First-principles data

Task: estimate the DFT-r2SCAN result for the (11-20) surface of La2PdNiSb2 [P-6m2] (9.0 Å film).
Answer: calculated minimum direct band gap 0.528 eV

Task: estimate the HSE06+D3 result for a nanosheet of ScTeI [Pmmn] (3 layers).
Answer: calculated minimum direct band gap 1.523 eV and m_h* (harmonic average over directions) 0.261 mₑ